First-principles data

With r²SCAN, we obtain for O6Pa2V [C2/m] (metal: Li, role: anode) an average voltage vs. Li down to 0.05 V of 0.35 V, a lithium storage capacity with a lower cutoff voltage of 0.05 V of 528 mAh/g and a relative volume change upon reaction with lithium down to 0.05 V of 84 %.